Calculated properties

1. CaZrIr2 in P4/mmm, No. 123: r2SCAN+SOC volume 18.8 Å³ per atom
2. Ca2Rh3Al in R-3m, No. 166: GGA-PBEsol density of states within about 0.2 eV of the Fermi level 0.513 states/eV per atom, shear modulus (Hill average) 47.88 GPa, Young's modulus (Hill average) 126.5 GPa, elastic constant C11 199.4 GPa, elastic constant C12 82.68 GPa, elastic constant C13 75.47 GPa
3. Ba6ZrSe5S3 in Fmm2, No. 42: PET-OMAD-S+D3(BJ) (machine-learned potential) bulk modulus 44 GPa
4. Hf2RhCu3 in P4mm, No. 99, pressurized to 16 GPa: r2SCAN meta-GGA (remark: without LO-TO splitting) highest zone-center phonon 236 cm⁻¹
5. ZrNbV4 in F-43m, No. 216, under uniaxial strain of +1% in the [111] direction: PET-OMAD-S (machine-learned potential) volume 15.3 Å³ per atom
6. Ir2CoNi in C2/m, No. 12: r2SCAN meta-GGA (remark: without LO-TO splitting) highest zone-center phonon 262 cm⁻¹
7. YAu2In2 in I4/mmm, No. 139: vdW-DF3-opt2 volume 22.6 Å³ per atom
8. Ti4AuAsN2 in P-6m2, No. 187: r2SCAN meta-GGA formation energy -1.32 eV per atom
9. HfW3 in P4/mmm, No. 123: GGA-PBEsol elastic constant C13 198.2 GPa, elastic constant C33 370.0 GPa, elastic constant C44 76.07 GPa, Drude plasma energy (mean over directions) 7.633 eV, Drude plasma energy (in the basal plane) 7.728 eV, Drude plasma energy (along c) 7.439 eV
10. SrRhO6I in P312: GGA-PBEsol static dielectric constant 10.4
11. ScAlO3 in P2_1/m, No. 11, +3% biaxial strain in (100), no Poisson relaxation: r2SCAN meta-GGA (remark: doubtful: two programs disagree under PBEsol) energy relative to the unstrained cell 23.81 meV/atom
12. Cd2ZnSe3 in Cc: MACE-MPA-0 (machine-learned potential) volume 27.9 Å³ per atom
13. NbMoSi2 in Imm2, No. 44: r2SCAN meta-GGA density 6.359 g/cm³, mean distance to the nearest neighbour 2.512 Å, lattice constant a 3.292 Å, lattice constant b 3.437 Å, lattice constant c 11.31 Å, mean distance from the Si site to its 6 nearest neighbours 2.549 Å
14. V3Mo2Rh in P4/mmm, No. 123: PET-OMAD-S (machine-learned potential) volume 13.8 Å³ per atom
15. LaZr2Ni in P4/mmm, No. 123: r2SCAN+rVV10 formation energy -0.03 eV per atom
16. Be4CdTe5 in I-4m2, No. 119, under uniaxial strain of +0.8% in the [001] direction: HSE06 hybrid DFT mean transverse strain -0.246 %